Simulation summary

## hexagonal Ti6ZnBi (space group P-6m2, hexagonal), neutral titanium-site vacancy (site 2 of 2), 24-atom cell
r2SCAN meta-GGA results
density of states within about 0.4 eV of the Fermi energy: 1.126 states/eV per atom

## tetragonal Pd12AgSn3 (space group P4/mmm, tetragonal), bismuth incorporated on the tin sublattice (site 1 of 2), 1 in 6
r2SCAN+SOC results
density of states within about 0.4 eV of the Fermi energy: 0.623 states/eV per atom

## TiCu2Al (space group Fm-3m)
r2SCAN+rVV10 results
density of states within about 0.4 eV of the Fermi energy: 0.421 states/eV per atom

## purple plague (AuAl2), hafnium incorporated on the gold sublattice, 25% Hf
HSE06 hybrid DFT results
remark: doubtful: the k-mesh, or the interpolation on it, may be too coarse
density of states within about 0.4 eV of the Fermi energy: 0.338 states/eV per atom